B2 cobalt aluminide (Pm-3m, #221) | WC+SOC | density of states within about 0.2 eV of the Fermi level: 0.447 states/eV per atom | mean Fermi velocity: 3.074 10⁵ m/s
AlB$_{2}$Cr$_{2}$ MAB phase, +1% biaxial strain in the (100) plane | PET-OMat-S (machine-learned potential) | volume: 9.6 Å³/atom
NbPt2S2Te4 (P3m1), +1% biaxial strain in the (0001) plane | r2SCAN | density of states within about 0.2 eV of the Fermi level: 0.566 states/eV per atom
CuPt-type AsGa$_{2}$Sb, -0.5% uniaxial strain along [0001] | PBEsol | lattice constant a: 4.172 Å | lattice constant c: 20.34 Å | density: 5.463 g/cm³ | mean distance to the nearest neighbour: 2.500 Å | shortest distance from As to its first shell of neighbours: 2.445 Å | longest distance from As to its first shell of neighbours: 2.521 Å